{"formula": "a-Si3N4 with 4.3 NH2/nm² and 4.3 NH/nm²", "case": "O atom (in a molecule with no bond to the surface; bonded to H and C; accepting an H bond from N, donating an H bond to N) of intact adsorbed MeOH, areal coverage of 0.86 per square nanometer", "xc": "HSE06 ΔSCF on r2SCAN+rVV10 geometries", "remark": "not checked against measurements; one small patch, and a learned potential made the glass; the surface is metastable, as it has a lower form", "O 1s XPS chemical shift referenced to gaseous methanol (O bonded to H and C) [eV]": -2.61}
{"formula": "amorphous indium zinc oxide with an atomic In:Zn ratio of 1:2", "case": "O atom (neighbours Zn at 1.98 Å (which has 4 O), In at 2.12 Å (5 O), In at 2.21 Å (4 O); 3.75 Å from the defect) at an O vacancy holding one H (charge -1; as H on metal; the missing O was bonded to 3 In and 1 Zn; nearest metals In at 2.2 Å, In at 2.2 Å, Zn at 2.3 Å, In at 2.3 Å and In at 3.1 Å)", "xc": "HSE06 ΔSCF on r2SCAN geometries", "remark": "not checked against measurements; a learned potential made the glass; it may ionize in a larger cell; metals trap two of the electrons, and in HSE06 such forms are almost never as stable as charge +1; without the cell's charged background, about 0.2 eV higher per unit of positive charge", "E_B(O 1s) − ⟨E_B(O 1s, defect-free film)⟩ [eV]": -1.10}
{"formula": "a-HfO2-coated a-InGa3Zn2O8", "case": "O atom (bonded to 1 H at 1.00 Å and 3 Ga at 1.97 to 2.20 Å; bonded to the added H; 3.2 Å into the amorphous InGa3Zn2O8 from the interface) at Ti on Ga's site with added H (charge +2; 2.7 Å into the amorphous InGa3Zn2O8 from the interface) in a stack", "xc": "HSE06 ΔSCF", "remark": "atoms' shifts narrowly missed their lab check; one small model of the interface; includes a wider rearrangement of the stack", "O 1s chemical shift relative to the same atom in the absence of the defect [eV]": 1.18}
{"formula": "orthorhombic Hf0.5Zr0.5O2(100)/amorphous SiO2 stack", "case": "O atom (bonded to 2 Hf at 2.08 to 2.17 Å and 1 Zr at 2.12 Å; 2.7 Å from the defect's centre; 1.9 Å into the orthorhombic Hf0.5Zr0.5O2 from the interface) at an O vacancy with added 2 F (charge 0; at the interface) in a stack", "xc": "HSE06 ΔSCF", "remark": "atoms' shifts narrowly missed their lab check; one small model of the interface; the alloy is an ordered stand-in", "O 1s BE shift with respect to the mean line of pristine o-Hf0.5Zr0.5O2 [eV]": 0.00}